Calculated properties

Formula	System	Functional	Remark	Bond length averaged over the stretching bonds [Å]	Interatomic force constant along the bond axis, from the Cartesian Hessian [eV/Å²]	Relative contribution of the named vibration to the band [%]
hydroxylated α-cristobalite SiO2(101) (single silanols, 4.9 OH/nm²)	band of the antisymmetric N-C stretch of CH3 bonded to N (mixed with the rock of CH3 bonded to C; 2 modes per cell) at the reacting site after the step O-H* + Mo(NtBu)2(NMe2)2 → O-Mo(NtBu)2(NMe2)* + HNMe2, supercell cross-section 1.6 nm²	r²SCAN+rVV10	the product may have lower forms	1.453	19.7	36